{"compound": "rock-salt CaO with 1 Zn for Ca in 16 formula units", "system": "stress-free", "method": "GGA-PBEsol", "remark": "not checked against measurements", "energy with respect to 0.937 rock-salt CaO + 0.063 wurtzite ZnO [meV per formula unit]": 42.7}